First-principles data

Crystal & Space group & System & Theory & Remark & Defect formation energy [eV] \\
\hline
Ta2Mo2CN3 & P3m1 & neutral Ta-on-Mo antisite (next to 3 C and 3 N), 32-atom cell, from the pure elements & SevenNet-0 (machine-learned potential) & doubtful: the cells may differ in a second way, such as a distortion that only some of them made, so their differences needn't come from the stated change & -0.94 \\
Y$_3$RuAu$_2$ & P4/mmm, tetragonal & neutral ruthenium antisite on the gold site, 24-site supercell, all Δμ = 0 relative to the elemental phases & TM & doubtful: it includes the strain energy of another functional's geometry & 1.06 \\
Ga$_5$NPAs$_3$ & Cm, monoclinic & neutral gallium vacancy defect (site 2 of 5), 30-site supercell, all Δμ = 0 relative to the elemental phases & r2SCAN+D4 & - & 3.89 \\
NbWV$_2$S$_8$ & Pmm2, orthorhombic & neutral niobium interstitial, 24-site supercell, all Δμ = 0 relative to the elemental phases & r2SCAN+D3(BJ) & doubtful: it includes the strain energy of another functional's geometry & -1.84 \\